First-principles data

Calculations on Be on In's site next to Mg on In's site in zinc-blende InP (space group F-43m) with r²SCAN yield a (0/2−) defect level above the top of the valence band of 0.00 eV.
Calculations on a (0001) slab of CsV(SO₄)₂ (space group P3̄) (half a layer of Cs termination above O) with r²SCAN+U yield an atom-projected moment m of the V atoms closest to the surface of 1.56 Bohr magnetons.
Calculations on the (01-12) surface of Sc4Ir2Cu (space group R-3m) (ending in half a plane of Cu over 2 Sc) with r²SCAN yield an isotropic surface stress f (tensile positive) of 2.9 N/m.
With r²SCAN, we obtain for a (103) slab of Fe₂Al₃ (space group I4/mmm) (Al termination above Fe and, on the other side, Fe termination above Al) a mean surface excess energy per unit area of 2.04 J/m2 and an average isotropic surface stress (positive = tensile) of 0.8 N/m.